{"formula": "zinc blende AlN co-doped with 8.33% Be and 8.33% Zr on the cation sites", "case": "zero stress, one Al40Be4Zr4N48 special quasirandom structure (SQS)", "xc": "r2SCAN+rVV10", "CN_eff(Al)": 4.0, "average bond distance of Al to its bonded neighbors [angstrom]": 1.893, "CN_eff(Zr)": 4.0, "average bond distance of Zr to its bonded neighbors [angstrom]": 2.044, "CN_eff(Be)": 3.9, "average bond distance of Be to its bonded neighbors [angstrom]": 1.836}